the gas-phase dissociation Al(CF3)Cl → AlCl + CF3 by ωB97M-V//ωB97X-D3(BJ) (remark: not checked against measurements) => D_0 1.18 eV
the gas-phase dissociation MgCl(NHMe) → MgCl + NHMe by PBE0-D3(BJ)//ωB97X-D3(BJ) (remark: not checked against measurements) => D_0 2.90 eV
gas-phase bond fission of GaH3(NH3) yielding GaH2(NH3) + H by B2GP-PLYP-D3(BJ)//ωB97X-D3(BJ) (remark: not checked against measurements) => D_0 3.49 eV
gas-phase dissociation Ge(iPr)Cl3 → Ge(iPr)Cl2 + Cl by ωB97M-V//ωB97X-D3(BJ) (remark: not checked against measurements) => D_0 4.01 eV